Calculated properties

r²SCAN + spin-orbit coupling run on tetragonal Ga₂SiSe (space group I4̄2d, no. 122) finished: intrinsic σ/τ at 600 K = 2.8e-05 ×10¹⁸ per Ω m s, intrinsic σ/τ at 900 K = 0.0044 ×10¹⁸ per Ω m s